{"formula": "reaction Ti(N(CH3)2)3(Cp)* → Ti(N(CH3)2)3* + (Cp)* on Al-terminated γ-TiAl(110)", "xc": "harmonic transition-state theory on RPBE//rev-vdW-DF2", "remark": "no saddle, and the path may rise further; the reactant is unbound in this method, so this means little", "log10 of the forward rate constant in s⁻¹ (200 °C)": 3.0, "log10 of the forward rate constant in s⁻¹ (300 °C)": 4.7, "log10 of the forward rate constant in s⁻¹ (400 °C)": 5.8}
{"formula": "surface reaction cyclo[C(CH)CCCCHCH](ads) → cyclo[C(C)CCCCHCH](ads) + H(ads) on Ru(101̄5)", "xc": "harmonic transition-state theory on RPBE//rev-vdW-DF2", "log10 of the forward rate constant in s⁻¹ (200 °C)": 8.4, "log10 of the forward rate constant in s⁻¹ (300 °C)": 9.4, "log10 of the forward rate constant in s⁻¹ (400 °C)": 10.0, "log10 of the backward rate constant in s⁻¹ (300 °C, per site at unit coverages)": 9.2}
{"formula": "the reaction NCH2CHN* → NCHCHN* + H* on Al/Ni-terminated NiAl(110)", "xc": "harmonic transition-state theory on optB88-vdW//rev-vdW-DF2", "remark": "the same calculation in rev-vdW-DF2 missed its lab check on barriers", "log10 of the forward rate constant in s⁻¹ (200 °C)": 3.8, "log10 of the forward rate constant in s⁻¹ (300 °C)": 5.5, "log10 of the forward rate constant in s⁻¹ (400 °C)": 6.6, "log10 of the backward rate constant in s⁻¹ (300 °C, per site at unit coverages)": 3.3}
{"formula": "the reaction SiCl3I* → SiCl2I* + Cl* on Si-terminated MnP-type RhSi(011) (axes b < a < c)", "xc": "harmonic transition-state theory on optB88-vdW//rev-vdW-DF2", "remark": "the same calculation in rev-vdW-DF2 missed its lab check on barriers; further bonds break past the saddle", "log10 of the forward rate constant in s⁻¹ (200 °C)": 9.9, "log10 of the forward rate constant in s⁻¹ (300 °C)": 10.4, "log10 of the forward rate constant in s⁻¹ (400 °C)": 10.8, "log10 of the backward rate constant in s⁻¹ (300 °C, per site at unit coverages)": -2.3, "log10 of the reaction probability per collision from the gas (300 °C)": -0.3}
{"formula": "the reaction Rh(cyclo[CCHCHCHCH])(CH2CHCHCH2)* → Rh(CH2CHCHCH2)* + cyclo[CCHCHCHCH]* on Rh(111)", "xc": "harmonic transition-state theory on rev-vdW-DF2", "remark": "this method missed its lab check on barriers", "log10 of the forward rate constant in s⁻¹ (200 °C)": 3.4, "log10 of the forward rate constant in s⁻¹ (300 °C)": 5.0, "log10 of the forward rate constant in s⁻¹ (400 °C)": 6.2, "log10 of the backward rate constant in s⁻¹ (300 °C, per site at unit coverages)": 12.7}
{"formula": "the reaction cyclo[C(CH2CH3)CH2CH2CH2CH]* → cyclo[C(CH2CH3)CH2CH2CHCH]* + H* on Ni/Si-terminated NiSi(111)", "xc": "harmonic transition-state theory on RPBE//rev-vdW-DF2", "log10 of the forward rate constant in s⁻¹ (200 °C)": 1.4, "log10 of the forward rate constant in s⁻¹ (300 °C)": 3.5, "log10 of the forward rate constant in s⁻¹ (400 °C)": 5.0, "log10 of the backward rate constant in s⁻¹ (300 °C, per site at unit coverages)": -1.6, "log10 of the reaction probability per collision from the gas (300 °C)": -13.8}
{"formula": "Br atom transfer from adsorbed SiBrCl₂ to the Si-terminated C54-TiSi₂(111) surface, leaving SiCl₂*", "xc": "harmonic transition-state theory on optB88-vdW//rev-vdW-DF2", "remark": "the same calculation in rev-vdW-DF2 missed its lab check on barriers", "log10 of the forward rate constant in s⁻¹ (200 °C)": 11.2, "log10 of the forward rate constant in s⁻¹ (300 °C)": 11.4, "log10 of the forward rate constant in s⁻¹ (400 °C)": 11.6, "log10 of the backward rate constant in s⁻¹ (300 °C, per site at unit coverages)": 11.0}
{"formula": "the reaction AlH(CH3CH(CH3)O)* → AlH* + CH3CH(CH3)O* on Al-terminated Al3Ti(110)", "xc": "harmonic transition-state theory on optB88-vdW//rev-vdW-DF2", "remark": "the same calculation in rev-vdW-DF2 missed its lab check on barriers; the saddle has no imaginary mode on a rigid slab", "log10 of the forward rate constant in s⁻¹ (200 °C)": 6.9, "log10 of the forward rate constant in s⁻¹ (300 °C)": 7.9, "log10 of the forward rate constant in s⁻¹ (400 °C)": 8.6, "log10 of the backward rate constant in s⁻¹ (300 °C, per site at unit coverages)": 11.3}
{"formula": "PtSi(011) surface reaction cyclo[CH₂CH₂CH₂CH₂CH₂CH₂CH₂CH]* → cyclo[CH₂CH₂CH₂CH₂CH₂CH₂CHCH]* + H* (silicon termination, unit cell with b < a < c)", "xc": "harmonic transition-state theory on optB88-vdW//rev-vdW-DF2", "remark": "the same calculation in rev-vdW-DF2 missed its lab check on barriers", "log10 of the forward rate constant in s⁻¹ (200 °C)": 1.8, "log10 of the forward rate constant in s⁻¹ (300 °C)": 3.7, "log10 of the forward rate constant in s⁻¹ (400 °C)": 5.1, "log10 of the backward rate constant in s⁻¹ (300 °C, per site at unit coverages)": 1.9}
{"formula": "reaction Ir(acac)(CO)2* + O* → Ir(acac)(CO)* + CO2* on Ir(211)", "case": "acac: acetylacetonate", "xc": "harmonic transition-state theory on r²SCAN+rVV10//rev-vdW-DF2", "remark": "the same calculation in rev-vdW-DF2 missed its lab check on barriers; only an estimate, as no saddle converged", "log10 of the forward rate constant in s⁻¹ (200 °C, per site at unit coverages)": -8.6, "log10 of the forward rate constant in s⁻¹ (300 °C, per site at unit coverages)": -5.0, "log10 of the forward rate constant in s⁻¹ (400 °C, per site at unit coverages)": -2.4, "log10 of the backward rate constant in s⁻¹ (300 °C, per site at unit coverages)": 2.5}
{"formula": "the reaction Ta(NH3)Cl3* → Ta(NH2)Cl3* + H* on N-terminated ε-TaN(10-11)", "xc": "harmonic transition-state theory on optB88-vdW//rev-vdW-DF2", "remark": "the same calculation in rev-vdW-DF2 missed its lab check on barriers; further bonds break past the saddle", "log10 of the forward rate constant in s⁻¹ (200 °C)": 6.3, "log10 of the forward rate constant in s⁻¹ (300 °C)": 7.3, "log10 of the forward rate constant in s⁻¹ (400 °C)": 8.1, "log10 of the backward rate constant in s⁻¹ (300 °C, per site at unit coverages)": -4.2}
{"formula": "W(C₂H₅)* → W* + C₂H₅* on the W(110) surface", "xc": "harmonic transition-state theory on r²SCAN+rVV10//rev-vdW-DF2", "remark": "the same calculation in rev-vdW-DF2 missed its lab check on barriers", "log10 of the forward rate constant in s⁻¹ (200 °C)": 8.6, "log10 of the forward rate constant in s⁻¹ (300 °C)": 9.3, "log10 of the forward rate constant in s⁻¹ (400 °C)": 9.9, "log10 of the backward rate constant in s⁻¹ (300 °C, per site at unit coverages)": 6.4}